Formula & Space group & System & Theory & Remark & CBM effective mass [m0] \\
\hline
InSbSTe2 & R3m & atomically thin sheet, 1-layer & PBE+D3(BJ) & doubtful: the gap is so narrow that the bands may be inverted & 0.25 \\